DFT results

Q: What does r2SCAN+SOC give for a substitutional As impurity at the P site (next to 2 Sc and 4 Zr) in tetragonal P2ScZr (space group P4/mmm) (substitution level 1/16)?
A: The electronic density of states near the Fermi level (within about 0.4 eV) is 0.316 states/eV per atom.

Task: estimate the r2SCAN meta-GGA result for cubic ordered Mn3Si0.25Ge0.75 (space group Pm-3m) (remark: doubtful: the cells may be in different spin or electronic states, so their differences needn't come from the stated change).
Answer: electronic density of states near the Fermi level (within about 0.4 eV) 0.596 states/eV per atom, near-EF spin polarization 32.59 %, largest local magnetic moment (spin contribution) 3.267 μ_B and Mn3Ge–Mn3Si mixing energy (Fm-3m endmembers as reference) 6.164 meV/atom

Q: What does r2SCAN meta-GGA give for a neutral Hf vacancy (site 3 of 3) in orthorhombic Hf5In3 (space group Cmmm) (32-site supercell)?
A: The electronic density of states near the Fermi level (within about 0.4 eV) is 0.791 states/eV per atom.

Q: What does rVV10 give for In substituting for Pd in Ta2PdS6 (space group C2/m) (1 in 5)?
A: The electronic density of states near the Fermi level (within about 0.4 eV) is 0.132 states/eV per atom.